{"formula": "potassium yttrium tetrafluoride (KYF4)", "sg": "P4/mmm", "xc": "r2SCAN+rVV10", "D_calc [g/cm3]": 3.78, "energy relative to the most stable decomposition products [meV/atom]": 33, "crystal binding energy relative to isolated atoms [eV atom⁻¹]": 5.51, "measured": "KYF4 (trigonal, P31): density 3.49 g/cm³ (300 K)"}
{"formula": "F6FePd", "sg": "P-1", "xc": "r2SCAN+U", "D_calc [g/cm3]": 4.55, "energy relative to the most stable decomposition products [meV/atom]": 45}